Computed values

| Crystal | Space group | System | Method | Remark | Isotropic ⁹¹Zr hyperfine coupling a [MHz] |
|---|---|---|---|---|---|
| monoclinic ZrO2 | P21/c | Al on Zr's site next to N on O's site, charge +3, spin 1/2, on the O site with 3 Zr at a mean 2.09 Å, about C1 symmetry, nucleus: Zr with 6 O at 2.01 to 2.28 Å and 1 N at 2.86 Å, 2.86 Å from the atom with the most spin | r²SCAN on HSE06 geometries | the isotropic part is numerically unsure by about 3 MHz; the isotropic part lacks core polarization; in a test radical the isotropic part was over 25% off the all-electron value | 3.74 |